When Er2Si2O7 (P21/c) (at 600 K) is calculated with r2SCAN, the frequency below which heat is carried (50%) is 53 cm-1 and the frequency below which heat is carried (90%) is 237 cm-1.

We ran r2SCAN on ZnInGaS4 (I-4) (at 600 K) and found that its frequency below which heat is carried (50%) is 43 cm-1 and its frequency below which heat is carried (90%) is 70 cm-1.

When As2CaF2Fe2Sr (P4mm) (calculated at 600 K) is calculated with r2SCAN, the frequency below which heat is carried (50%) is 62 cm-1 and the frequency below which heat is carried (90%) is 199 cm-1.

We ran r2SCAN on pyrochlore-type In2O7Pd2 (calculated at 600 K) and found that its frequency below which heat is carried (50%) is 56 cm-1 and its frequency below which heat is carried (90%) is 195 cm-1.

When Cl3CsMg (P63/mmc) (calculated at 300 K) is calculated with r2SCAN+rVV10, the frequency below which heat is carried (50%) is 100 cm-1 and the frequency below which heat is carried (90%) is 259 cm-1.

We ran r2SCAN on roquesite (CuInS2) (calculated at 300 K) and found that its frequency below which heat is carried (50%) is 36 cm-1 and its frequency below which heat is carried (90%) is 80 cm-1.

We ran r2SCAN+rVV10 on ordered MgTe0.25Se0.75 (R3m) (calculated at 300 K) and found that its frequency below which heat is carried (50%) is 50 cm-1 and its frequency below which heat is carried (90%) is 95 cm-1.

When O6PdTeZn (P-31c) (calculated at 300 K) is calculated with r2SCAN, the frequency below which heat is carried (50%) is 72 cm-1 and the frequency below which heat is carried (90%) is 202 cm-1.

When NaS2 (I-42d) (calculated at 300 K) is calculated with r2SCAN, the frequency below which heat is carried (50%) is 31 cm-1 and the frequency below which heat is carried (90%) is 98 cm-1.

When Li2MnO8S2 (P21/c) (calculated at 300 K) is calculated with r2SCAN+U, the frequency below which heat is carried (50%) is 56 cm-1 and the frequency below which heat is carried (90%) is 153 cm-1.

When spiroffite (Mn2O8Te3) (calculated at 300 K) is calculated with r2SCAN+U, the frequency below which heat is carried (50%) is 38 cm-1 and the frequency below which heat is carried (90%) is 200 cm-1.

When SnSiO3 (R-3) (at 600 K) is calculated with r2SCAN+rVV10, the frequency below which heat is carried (50%) is 57 cm-1 and the frequency below which heat is carried (90%) is 308 cm-1.